DFT results

crystal	symmetry	method	remark	net spin moment [μ_B/atom]
hexagonal VMnP	P6̄2m	r2SCAN+rVV10	-	0.24
monoclinic TiP₂O₇	P2₁/c	DFT-r2SCAN	-	0.00
Sc3CSb	Pm-3m	r2SCAN+rVV10	-	0.00
orthorhombic Ta₇MoN₈	Imm2	DFT-r2SCAN	-	0.00
tetragonal KAlSi₄Te₁₀	I4̄	DFT-r2SCAN	-	0.00
NaLiMg3W5N10	Pm	DFT-r2SCAN	-	0.00
cubic KBa₃Zn₃Al₂Si₁₈	P23	DFT-r2SCAN	-	0.00
triclinic CsLi₁₀MgGeSb₃S₁₆	P1̄	r2SCAN+rVV10	-	0.00
rhombohedral Sr₄MnO₆	R3̄c	DFT-PBEsol	-	0.00
monoclinic GeNb₂Te₄	P2₁/c	r2SCAN+rVV10	-	0.00
rhombohedral CePt₈	R3̄m	DFT-r2SCAN	the magnetic order is undecided	0.00
monoclinic B₂₉C₁₄N₂₉	Cm	r2SCAN+rVV10	-	0.00
Sr4Al2Ge2S3	P-3m1	r2SCAN+rVV10	-	0.00
trigonal Ni₁₇Cd₆Sn₃	P3̄	DFT-r2SCAN	the magnetic order is undecided	0.00
KPb5ScO12	C2/m	r2SCAN+rVV10	-	0.00
tetragonal Au₂InAlS₄	I4̄2m	r2SCAN+rVV10	-	0.00